Q: What does r²SCAN give for monoclinic Mg$_{2}$Te$_{2}$O$_{7}$ (Cm) (for T = 600 K)?
A: The median mean free path of heat-carrying phonons is 6.7 nm, the median phonon group velocity (heat-carrying modes) is 2.7 km s⁻¹ and the κ-weighted median phonon relaxation time is 2.3 ps.

Q: What does r2SCAN+U give for 6H-Ba$_{3}$Cr$_{2}$WO$_{9}$ (P6$_{3}$/mmc)?
A: The phonon cut-off frequency ν$_{max}$ is 817 cm⁻¹, the DOS-weighted average phonon frequency ω$_{av}$ is 332 cm⁻¹, the T$_{D}$ derived from the average phonon frequency is 636 K, the maximum phonon gap is 68 cm⁻¹, the zero-point vibrational energy (ZPVE) is 61.7 meV/atom and the specific heat capacity at constant volume c$_{V}$ (T = 298 K) is 0.349 kJ/(kg K).

Task: estimate the HSE06 + SOC result for electrons in AsOF3 (P1).
Answer: Seebeck coefficient α for a doping density of 1e+18/cm³ at 600 K -546 uV/K, Seebeck coefficient α for a doping density of 1e+19/cm³ at 600 K -349 uV/K, Seebeck coefficient α for a doping density of 1e+20/cm³ at 600 K -166 uV/K and Seebeck coefficient α for a doping density of 1e+21/cm³ at 600 K -51 uV/K

Task: estimate the r²SCAN result for BaSrAg2Se2F2 (P4mm).
Answer: distance between the nearest strontium and fluorine atoms 2.50 Å, distance between the nearest barium and fluorine atoms 2.65 Å and distance between the nearest silver and selenium atoms 2.77 Å

Task: estimate the r²SCAN result for monoclinic FrClF$_{4}$ (C2/c).
Answer: one-dimensional rms displacement of Fr atoms at 0 K 0.049 Å, one-dimensional rms displacement of Cl atoms at 0 K 0.061 Å and one-dimensional rms displacement of F atoms at 0 K 0.088 Å

Task: estimate the r²SCAN result for cubic Tb$_{3}$Au$_{3}$Sb$_{4}$ (I-43d).
Answer: one-dimensional rms displacement of Tb atoms at 298 K 0.093 Å, one-dimensional rms displacement of Au atoms at 298 K 0.095 Å and one-dimensional rms displacement of Sb atoms at 298 K 0.084 Å

Task: estimate the r²SCAN result for hexagonal Ba$_{5}$Ru$_{2}$O$_{10}$ (P6$_{3}$/mmc).
Answer: net magnetization 0.00 μB/atom

Q: What does r²SCAN give for cubic diiridium phosphide (Fm-3m)?
A: The Ir-projected mean phonon frequency is 139 cm⁻¹ and the P-projected mean phonon frequency is 336 cm⁻¹.